First-principles data

We ran transition-state theory on r2SCAN+rVV10 on the reaction Cl* + H* → HCl(g) (recombinative desorption; both atoms leave one Si atom) with both atoms from the first of two neighbouring top atoms that aren't dimerised (SiH-Cl and SiH-H) on otherwise H-covered Si(001)-2×1, strained by −1.5% in its plane (2.29 nm² cell) (remark: this method missed its lab check on barriers) and found that its log10 of the rate constant of crossing the barrier in s⁻¹ (400 °C) is -5.3, its log10 of the rate constant of crossing the barrier in s⁻¹ (600 °C) is -0.9, its log10 of the rate constant of crossing the barrier in s⁻¹ (800 °C) is 1.9 and its log10 of the rate constant of crossing the barrier in s⁻¹ (1000 °C) is 3.8.
We ran transition-state theory on r2SCAN+rVV10 on the reaction Si2H6(g) → Si2H5* + H* (dissociative adsorption) at the two atoms of one dimer (bare Si and bare Si) on uncovered Si₀.₅Ge₀.₅(001) growth surface with 2×1 surface symmetry (2.46 nm² supercell) (remark: this method missed its lab check on barriers; one random arrangement of the alloy) and found that its log10 of the rate constant of crossing the barrier in s⁻¹ (from the adsorbed state, 800 °C) is 10.7 and its log10 of the rate constant of crossing the barrier in s⁻¹ (from the adsorbed state, 1000 °C) is 10.9.
We ran transition-state theory on rev-vdW-DF2//r2SCAN+rVV10 on the reaction O-H* + BMe3 → O-BMe2* + CH4 (first ligand exchange) on hydroxylated α-cristobalite SiO₂(101) (single silanols, 4.9 OH/nm²) (cell area 1.63 nm²) (remark: r2SCAN+rVV10 missed its lab check on barriers) and found that its log10 of the rate constant of crossing the barrier in s⁻¹ (from the adsorbed state, 300 °C) is 4.2 and its log10 of the rate constant of crossing the barrier in s⁻¹ (from the adsorbed state, 400 °C) is 5.2.